Crystal, Space group, Functional, Remark, Distance from zinc to the closest atom in its first coordination shell [Å], First-shell Zn bond distance (max.) [Å]
MgZn2S3, Cc, LDA, -, 2.295, 2.312
ordered Mg0.2Zn0.8O, C2/m, r2SCAN, -, 2.124, 2.143
MgZn3O4, Cm, PBEsol, -, 1.961, 1.990
TiZnTl2S4, C2/m, PBE, -, 2.450, 2.450
ordered Hg0.5Zn0.5Se0.5Te0.5, P2, PBEsol, -, 2.411, 2.797
ZnCa2Ge3H2, Pm, PBE, -, 1.748, 1.748
ordered Cd0.75Zn0.25Se, Pm, r2SCAN, -, 2.460, 2.516
MgZnO2, C2/m, r2SCAN, -, 2.124, 2.134
zinc hexafluorostannate, Pm, PBE, -, 1.839, 2.109
VZnBaO4, I4mm, LDA, doubtful, 2.206, 2.206
zinc germanium dinitride, P21/c, PBEsol, -, 1.976, 2.065